Calculated properties

GGA-PBEsol run on Nb2RuCu (Fm-3m, #225) (remark: doubtful: the cell is unstable against strain in DFT) finished: single-crystal elastic constant C11 = 146.1 GPa, single-crystal elastic constant C12 = 250.4 GPa, single-crystal elastic constant C44 = 27.27 GPa